Simulation summary

Formula & Space group & Case & Method & Remark & Result & measured \\
\hline
F-43m CuBr(110) on P-4m2 AlGaAs2(100) [zincblende (110)] & - & - & r2SCAN+rVV10 & - & work of separation 1.07 J/m²; shortest distance across 2.29 Å; interface dipole -0.258 eV & - \\
NiTi$_{2}$Te$_{4}$ & C2/m, no. 12 & (11-2) slab & r²SCAN & - & work function 4.73 eV & - \\
P-6m2 GaSe(0001) contacted by Fm-3m Au(111) & - & - & r2SCAN+rVV10 with HSE06 band edges & this method failed a lab check: a barrier's change between two metals on one substrate & electron barrier 0.761 eV; hole barrier 1.02 eV & Au on GaSe: Schottky barrier for holes = 0.5 eV \\
R3m Ga$_{3}$PO$_{7}$(11-20) contacted by Fm-3m TaN(100) & - & - & r2SCAN+rVV10 with HSE06 band edges & this method failed a lab check: a barrier's change between two metals on one substrate & electron barrier 0.904 eV; hole barrier 4.56 eV & - \\